Task: estimate the transition-state theory on ωB97M-V//r2SCAN+rVV10 result for the reaction [C4H12NSi]* + Mo(cht)(CO)3 → [C4H12NSi]Mo(cht)(CO)2* + CO (Mo(cht)(CO)3 = tricarbonyl(cycloheptatriene)molybdenum) at a full inhibitor layer of bis(dimethylamino)dimethylsilane (bound by SiMe2(NMe2)2 + H* → SiC4H12N* + C2H7N; 1.8 per nm²) on a-Al2O3 (7.2 OH/nm²) (cell footprint 1.11 nm², gas pressure set to 10 Pa) (remark: not checked against measurements; a spectator ligand has slipped on or left its metal; an unconfirmed saddle; one patch of a glass that a learned potential made; the slab has a lower form; with estimated vibrations).
Answer: log10 of the net rate per site in s⁻¹, ignoring competing reactions (150 °C) -13.0, log10 of the net rate per site in s⁻¹, ignoring competing reactions (250 °C) -10.9 and log10 of the net rate per site in s⁻¹, ignoring competing reactions (350 °C) -9.5

Task: estimate the transition-state theory on HSE06-D3(BJ)//r2SCAN+rVV10 result for the reaction [C11H19O2]* + Hf(NMe2)4 → NMe2* + [C11H19O2]Hf(NMe2)3* (Hf(NMe2)4 = tetrakis(dimethylamido)hafnium) at a full inhibitor layer of 2,2,6,6-tetramethyl-3,5-heptanedione (enol) (bound by Hthd + OH* → C11H19O2* + H2O; 1.4 per nm²), less one molecule per cell, on a-SiO2 (4.1 OH/nm²) (cell footprint 1.45 nm², gas pressure set to 10 Pa) (remark: not checked against measurements; from a constrained structure, not a true saddle; one patch of a glass that a learned potential made; the product can fall back, so it assumes a further step that takes 1 s; the slab has a lower form; with estimated vibrations).
Answer: log10 of the net rate per site in s⁻¹, ignoring competing reactions (150 °C) -32.3, log10 of the net rate per site in s⁻¹, ignoring competing reactions (250 °C) -29.6 and log10 of the net rate per site in s⁻¹, ignoring competing reactions (350 °C) -27.8

Q: What does transition-state theory on optB88-vdW//r2SCAN+rVV10 give for the reaction RuO4 → RuO4* (between the inhibitors) at a full inhibitor layer of benzotriazole (bound by benzotriazole → C6H4N3* + ½ H2; 5.0 per nm²) on bare TiN(100) surface (cell footprint 1.78 nm², gas pressure set to 10 Pa) (remark: not checked against measurements; from a constrained structure, not a true saddle; the adsorbed precursor is ionized, so this holds only at about one per cell; the top may be a constrained point on the way into the layer; with estimated vibrations)?
A: The log10 of the net rate per site in s⁻¹, ignoring competing reactions (150 °C) is -29.2, the log10 of the net rate per site in s⁻¹, ignoring competing reactions (250 °C) is -23.5 and the log10 of the net rate per site in s⁻¹, ignoring competing reactions (350 °C) is -19.6.

Task: estimate the transition-state theory on rev-vdW-DF2//r2SCAN+rVV10 result for the reaction [C4H9S]* + HfCpCl3 → Cl* + [C4H9S]Hf(C5H5)Cl2 (HfCpCl3 = trichloro(cyclopentadienyl)hafnium) at a full inhibitor layer of butanethiol (bound by BuSH → C4H9S* + ½ H2; 6.1 per nm²), less one molecule per cell, on Cu(111) (clean surface) (cell footprint 1.48 nm², gas pressure set to 10 Pa) (remark: not checked against measurements; from a constrained structure, not a true saddle; the top may be a constrained point on the way into the layer; with estimated vibrations).
Answer: log10 of the net rate per site in s⁻¹, ignoring competing reactions (150 °C) -21.2, log10 of the net rate per site in s⁻¹, ignoring competing reactions (250 °C) -17.4 and log10 of the net rate per site in s⁻¹, ignoring competing reactions (350 °C) -14.8

Task: estimate the transition-state theory on r2SCAN+rVV10 result for the reaction N-H* + Ru(EtCp)2 → N-Ru(EtCp)* + EtCpH (Ru(EtCp)2 = bis(ethylcyclopentadienyl)ruthenium) at a full inhibitor layer of benzoic acid (bound by PhCOOH + NH2* → C7H5O2* + NH3; 4.3 per nm²) on non-crystalline Si3N4 with 4.3 surface NH2 and 4.3 surface NH per square nanometer (cell footprint 1.16 nm², gas pressure set to 10 Pa) (remark: not checked against measurements; from a constrained structure, not a true saddle; its edge-sharing tetrahedra may be unusually reactive; one patch of a glass that a learned potential made; the final products' energy is unknown; the slab has a lower form; with estimated vibrations).
Answer: log10 of the net rate per site in s⁻¹, ignoring competing reactions (150 °C) -110.8, log10 of the net rate per site in s⁻¹, ignoring competing reactions (250 °C) -89.9 and log10 of the net rate per site in s⁻¹, ignoring competing reactions (350 °C) -75.7

Q: What does transition-state theory on r2SCAN+rVV10 give for the reaction EtI → C2H5* + I* (EtI = iodoethane) on bare W(110) (1.13 nm² cell, gas at 10 Pa) (remark: this method missed its lab check on sticking probabilities; with estimated vibrations)?
A: The log10 of the net rate per site in s⁻¹, ignoring competing reactions (150 °C) is 4.3, the log10 of the net rate per site in s⁻¹, ignoring competing reactions (250 °C) is 4.3, the log10 of the net rate per site in s⁻¹, ignoring competing reactions (350 °C) is 4.2 and the log10 of the net rate per site in s⁻¹, ignoring competing reactions (450 °C) is 4.2.

Q: What does transition-state theory on rev-vdW-DF2//r2SCAN+rVV10 give for the reaction HfCp(NMe2)3 → C11H22HfN3* + H* (by C-H scission; HfCp(NMe2)3 = (cyclopentadienyl)tris(dimethylamido)hafnium) at a full inhibitor layer of butanethiol (bound by BuSH → C4H9S* + ½ H2; 5.7 per nm²) on Ru(0001) (clean surface) (cell footprint 1.57 nm², gas pressure set to 10 Pa) (remark: not checked against measurements; a surface atom is drawn up, over an unknown barrier; from a constrained structure, not a true saddle; the final products' energy is unknown; the inhibitors move aside, over an unknown barrier; with estimated vibrations)?
A: The log10 of the net rate per site in s⁻¹, ignoring competing reactions (150 °C) is -73.8, the log10 of the net rate per site in s⁻¹, ignoring competing reactions (250 °C) is -61.1 and the log10 of the net rate per site in s⁻¹, ignoring competing reactions (350 °C) is -52.3.

Q: What does transition-state theory on optB88-vdW//r2SCAN+rVV10 give for the reaction O-H* + HfCpCl3 → O-HfCl3* + CpH (HfCpCl3 = trichloro(cyclopentadienyl)hafnium) on a-HfO2 (6.7 OH/nm²) (cell footprint 1.19 nm², gas pressure set to 10 Pa) (remark: r2SCAN+rVV10 missed its lab check on sticking probabilities; one patch of a glass that a learned potential made)?
A: The log10 of the net rate per site in s⁻¹, ignoring competing reactions (150 °C) is 3.0, the log10 of the net rate per site in s⁻¹, ignoring competing reactions (250 °C) is 4.0, the log10 of the net rate per site in s⁻¹, ignoring competing reactions (350 °C) is 4.1 and the log10 of the net rate per site in s⁻¹, ignoring competing reactions (450 °C) is 4.0.